DFT results

With hybrid DFT (HSE06), we obtain for the complex formed by Al at the Ga position and Zn at the Ga position (AlGa–ZnGa) in β-gallium(III) oxide (charge 0, spin 1/2, on the Ga site with 4 O at a mean 1.84 Å and the Ga site with 6 O at a mean 2.00 Å, about C1 symmetry, nucleus: O with 1 Ga at 1.91 Å, 1 Al at 1.96 Å and 1 Zn at 2.03 Å, with the most spin) a local p-channel spin population (PAW-sphere projection) of 0.607 electrons.
With hybrid DFT (HSE06), we obtain for the complex formed by Sr at the Hf position and Ta at the Hf position (SrHf–TaHf) in polar orthorhombic hafnia [Pca2_1] (charge 0, spin 1/2, about C1 symmetry, nucleus: O with 1 O at 2.08 Å and 4 Hf at 2.19 to 2.31 Å, 2.08 Å from the atom with the most spin) (remark: this charge is never the stable one; the electron may be partly the host's own) a local p-channel spin population (PAW-sphere projection) of 0.305 electrons.
With hybrid DFT (HSE06), we obtain for the complex formed by Ga at the Al position and La at the Al position (GaAl–LaAl) in α-aluminum oxide [R-3c] (charge +2, spin 1, about C1 symmetry, nucleus: O with 3 Al at 1.86 to 1.95 Å, 1 O at 2.11 Å and 1 La at 2.23 Å, 5.31 Å from the atom with the most spin) a local p-channel spin population (PAW-sphere projection) of 0.292 electrons.
Calculations on F on O's site next to a vacancy of Y in cubic Y2O3 [Ia-3] (charge -1, spin 1/2, on the Y site with 6 O at a mean 2.28 Å, about C1 symmetry, nucleus: O with 4 Y at 2.26 to 2.32 Å, 2.79 Å from the atom with the most spin) with hybrid DFT (HSE06) (remark: this charge is never the stable one) yield a local p-channel spin population (PAW-sphere projection) of 0.038 electrons.
Calculations on the complex formed by Mg at the In position and Ti at the In position (MgIn–TiIn) in bixbyite indium(III) oxide [Ia-3] (charge +1, spin 1/2, on the In site with 6 O at a mean 2.18 Å and the In site with 6 O at a mean 2.19 Å, about C1 symmetry, nucleus: O with 1 Ti at 1.93 Å, 1 In at 2.36 Å and 1 Mg at 2.48 Å, with the most spin) with hybrid DFT (HSE06) (remark: a lower, rearranged state exists) yield a local p-channel spin population (PAW-sphere projection) of 0.549 electrons.